Simulation summary

post-reaction complex for the gas-phase silyl transfer AlH(CH3)2 + Si2Cl6 → AlH(SiCl3)(CH3) + SiCl3CH3, S = 0 | ωB97X-D3(BJ) | scissile Al–C bond distance 3.74 Å | MBO of the Al–C bond that breaks in the reaction 0.00 | Si–Si distance (breaking bond) 4.52 Å | bond order (Mayer) of the cleaving Si–Si bond 0.00 | Al–Si distance (bond formed in the reaction) 2.45 Å | Mayer bond order of the Al–Si bond formed in the reaction 0.80
reactant complex of the gas-phase ligand exchange RuCp2 + AlCl3 → RuCpCl + AlCpCl2, S = 0 | ωB97X-D3(BJ) | Al–C distance (bond formed in the reaction) 2.22 Å | Mayer bond order of the Al–C bond formed in the reaction 0.54
intermediate of the gas-phase ligand exchange Pt(MeCp)(CH3)3 + AlH3 → PtH(MeCp)(CH3)2 + AlH2(CH3), singlet state, after bond formation but before bond cleavage | ωB97X-D3(BJ) | Al–C distance (bond formed in the reaction) 2.19 Å | Mayer bond order of the Al–C bond formed in the reaction 0.52
gaseous AlMe2(GeH3)⁻, doublet, anion of: (germyl)dimethylaluminium | ωB97X-D3(BJ) | distance from central Al to ligand C 2.010 Å | d(Al–Ge) 2.517 Å | ∠C–Al–C 111 deg | bond angle ∠(C–Al–Ge) 108 deg
gaseous Al(CH3CH(CH2)CH3)2(Me-amd), Me-amd: N,N'-dimethylacetamidinate | PBE0-D3(BJ) | r(Al–C) between the central atom and the ligand 1.979 Å | minimum centre–ligand Al–N bond length 1.941 Å | longest distance from the central Al to a coordinated N 1.944 Å | central-atom Al partial charge, IAO scheme 1.06 e | Q_Bader(Al), central atom 2.38 e
the reactant complex of the gas-phase protolysis Al(CH3)3 + CH3CH(CH3)OH → Al(CH3CH(CH3)O)(CH3)2 + CH4, singlet | ωB97X-D3(BJ) | scissile Al–C bond distance 1.98 Å | MBO of the Al–C bond that breaks in the reaction 1.02 | scissile H–O bond distance 0.97 Å | MBO of the H–O bond that breaks in the reaction 0.94 | Al–O distance (bond formed in the reaction) 2.00 Å | Mayer bond order of the Al–O bond formed in the reaction 0.41
the reactant complex of the gas-phase protolysis Al(CH3)2Cl + HCl → Al(CH3)Cl2 + CH4, singlet | ωB97X-D3(BJ) | scissile Al–C bond distance 1.94 Å | MBO of the Al–C bond that breaks in the reaction 1.09 | scissile H–Cl bond distance 1.29 Å | MBO of the H–Cl bond that breaks in the reaction 0.93 | Al–Cl distance (bond formed in the reaction) 2.65 Å | Mayer bond order of the Al–Cl bond formed in the reaction 0.30
the product complex of the gas-phase ligand exchange Al(C2H5)3 + AlH3 → AlH(C2H5)2 + AlH2(C2H5), singlet | ωB97X-D3(BJ) | scissile Al–C bond distance 3.79 Å | MBO of the Al–C bond that breaks in the reaction 0.00 | scissile Al–H bond distance 1.73 Å | MBO of the Al–H bond that breaks in the reaction 0.48 | Al–H distance (bond formed in the reaction) 1.75 Å | Mayer bond order of the Al–H bond formed in the reaction 0.46